A neutral silicon-site vacancy (site 4 of 4) in monoclinic ordered Ge0.125Si0.875 (P2/c, No. 13) (32-atom cell) was studied in HSE06, where its theoretical occupied-unoccupied gap equals 0.000 eV.

Within PBEsol, the (110) tetragonal Hf2N5TiZr2 surface (I4mm, No. 107) (9.0 Å film) is found to have a specific surface energy of 1.61 J m-2.

Within r²SCAN, a tin-on-sulfur substitution (4-fold site) in trigonal AgAlS2 (P3m1, No. 156) (1 in 18) is found to have a substitution energy of 4.32 eV.

A neutral strontium-site vacancy in tetragonal Ag2Si2Sr (I4/mmm, No. 139) (25-atom cell, from the pure elements) was studied in LDA (remark: doubtful: it includes the strain energy of another functional's geometry), where its defect formation enthalpy ΔH_f equals 4.69 eV.

monoclinic Cd3SSe2 (Cc, No. 9) was studied in r²SCAN, where its length of lattice vector a equals 7.411 angstrom, its unit-cell edge length b equals 12.84 angstrom, its c-axis lattice parameter equals 7.408 angstrom, its ρ_calc equals 5.268 g/cc, its ⟨d_NN⟩ equals 2.586 angstrom and its conventional-cell β equals 109.4 deg.

Within r2SCAN+rVV10+SOC, the (110) tetragonal Mo4TaW5 surface (P4/mmm, No. 123) (6.7 Å film) (remark: doubtful: it includes the strain energy of another functional's geometry) is found to have a specific surface energy of 3.74 J m-2.

Within r2SCAN+SOC, monoclinic CaCr2O6 (C2/m, No. 12) is found to have a net magnetization of 0.22 Bohr magnetons per atom.

the (101) tetragonal BaLa2Mg3 surface (P4/mmm, No. 123) (11.4 Å film) was studied in r²SCAN, where its mean density of states in a window of roughly ±0.2 eV centred on E_F equals 1.155 states/eV per atom.